r²SCAN with HSE06 band edges gives a C dopant on a N site in Ca3B2N4 (Pnnm, no. 58) (4g (0.08, 0.75, 0)) an unpaired electron count at charge +1 of 2, an unpaired electron count at charge 0 of 1 and an unpaired electron count at charge -1 of 0.00.
r²SCAN with HSE06 band edges predicts that an Al dopant on a Li site in rhombohedral LN (R3c, no. 161) (remark: further charges may be stable) has an unpaired electron count at charge +2 of 0.00 and an unpaired electron count at charge +1 of 1.
r²SCAN+rVV10 with HSE06 band edges gives a S-on-Mo antisite in MoWS4 (P-6m2, no. 187) (remark: further charges may be stable) an unpaired electron count at charge 0 of 0.00 and an unpaired electron count at charge -1 of 1.
r²SCAN with HSE06 band edges gives interstitial O in Ba3In2O6 (I4/mmm) (remark: further charges may be stable) an unpaired electron count at charge 0 of 0.00, an unpaired electron count at charge -1 of 1 and an unpaired electron count at charge -2 of 0.00.
r²SCAN+rVV10 with HSE06 band edges gives an Al self-interstitial in Al2MgSe4 (R-3m, no. 166) (remark: further charges may be stable) an unpaired electron count at charge +3 of 0.00, an unpaired electron count at charge +2 of 1 and an unpaired electron count at charge +1 of 0.00.
r²SCAN with HSE06 band edges predicts that Ba vacancy in Ba3(AsO4)2 (R-3m) (site 6c at 0 0 0.21) has an unpaired electron count at charge +1 of 1, an unpaired electron count at charge 0 of 0.00, an unpaired electron count at charge -1 of 1 and an unpaired electron count at charge -2 of 0.00.
r²SCAN with HSE06 band edges predicts that a Si dopant on an Al site in YAB (yttrium aluminum borate) (R32, no. 155) has an unpaired electron count at charge +1 of 0.00, an unpaired electron count at charge 0 of 1 and an unpaired electron count at charge -1 of 0.00.
r²SCAN with HSE06 band edges predicts that S vacancy in SrCuSF (P4/nmm) has an unpaired electron count at charge +2 of 0.00, an unpaired electron count at charge 0 of 0.00, an unpaired electron count at charge -1 of 1 and an unpaired electron count at charge -2 of 0.00.